DFT results

Cu4P (I4/m, no. 87) was studied in DFT (PBEsol), where its E_f equals 0.0 eV per atom.
Within hybrid DFT (HSE06), RbK2TlCl4 (P2/m, no. 10) is found to have an E_f of -1.8 eV per atom.
CsK2Br3 (P-3m1) was studied in DFT (r2SCAN), where its E_f equals -2.1 eV per atom.
AuCuIn2S4 (I-4, no. 82) was studied in PET-OMAD-S (machine-learned potential), where its E_f equals -0.4 eV per atom.
Within DFT (r2SCAN), Ga2AlP2N (I-4m2, no. 119) is found to have an E_f of -0.4 eV per atom.
Ba3SrHf2Se8 (C2) was studied in TPSS (remark: doubtful: it includes the strain energy of another functional's geometry), where its E_f equals -1.8 eV per atom.
Li2MgCdN2 (R3m, no. 160) was studied in r2SCAN+rVV10 (remark: doubtful: it includes the strain energy of another functional's geometry), where its E_f equals -0.5 eV per atom.
Within rSCAN, InBiS2 (R3m, no. 160) is found to have an E_f of -0.4 eV per atom.